DFT results

According to HSE06, SrCdO2 [R-3m] has a calculated E$_{gap}$ of 3.31 eV.